In2Al4NP5 (P1), neutral P-on-Al antisite defect (site 3 of 4), 24-atom supercell by mBJ -> net spin moment of the cell 0.000 μB, largest spin moment on one atom 0.000 μB